## (La, Al) co-substituted perovskite SrTiO3 (1 La on Sr sites and 1 Al on Ti sites per 4 formula units), lowest arrangement found, (110) film at -2% biaxial strain, space group Pm, pseudocubic axes a ≤ b
r2SCAN+rVV10 results
remark: not checked against measurements; for one orientation of the dopants; its symmetry isn't settled
lattice constant a: 3.856 Å
lattice constant b: 3.856 Å
lattice constant c: 3.788 Å
volume per formula unit: 56.29 Å³
mean bond angle at the anions that join octahedra: 169.5 degrees
largest deviation of a cell angle from 90°: 2.0 degrees